DFT results

Within r2SCAN, Ag3Ni2Sc3 (space group P-62m, #189) is found to have a mean Bader charge (Sc) of 1.55 e, a mean Bader charge (Ni) of -1.22 e and a mean Bader charge (Ag) of -0.74 e.